Si(100)-(2×1), with one OH and one H on each dimer, and every OH on the same side of the row, band of the Si-O stretch of OH bonded to Si (4 modes per cell), 1.2 nm² cell
functional: rev-vdW-DF2
remark: not checked against measurements
IR band intensity per simulation cell (electric field along the surface normal): 220 km/mol

α-cristobalite SiO2(101) surface with 4.9 NH2/nm², band of the symmetric N-H stretch of weakly hydrogen-bonded NH2 bonded to Si (the lower in wavenumber of 2 such; 4 modes per cell) at the reacting site before the step N-H* + HfCl4 → N-HfCl3* + HCl, 1.6 nm² cell
functional: PBEsol
remark: not checked against measurements; one of several forms of this termination; rough, from few k-points
per-cell infrared absorption intensity summed over x and y in the surface plane: 1800 km/mol

(0001) surface of β-Si3N4 bearing 6.0 NH2 and 6.0 NH per square nanometer, band of the N-H stretch of weakly hydrogen-bonded NH bonded to two Si (one mode per cell) at the reacting site after the step N-H* + MoF6 → N-MoF5* + HF, 1.5 nm² cell
functional: PBEsol
remark: not checked against measurements; the product may have lower forms
IR band intensity per simulation cell (electric field along the surface normal): 21 km/mol

adsorbate-free (0001) surface of the α polymorph of Al2O3, band of the antisymmetric Al-O stretch of O bonded to three Al and Hf (mixed with the skeletal bend at Al bonded to six O; one mode per cell) at the reacting site after the step HfCl4 → HfCl3* + Cl*, 1.4 nm² cell
functional: PBEsol
remark: not checked against measurements; the product may have lower forms
IR band intensity per simulation cell (electric field along the surface normal): 39 km/mol

a-HfO2 with 6.7 surface OH sites per nm², band of the antisymmetric Hf-O stretch of OH bonded to two Hf (one mode per cell), 1.2 nm² cell
functional: rev-vdW-DF2
remark: not checked against measurements; one small patch, and a learned potential made the glass; less sure, as it couples to atoms that were held
IR band intensity per simulation cell (electric field along the surface normal): 7.6 km/mol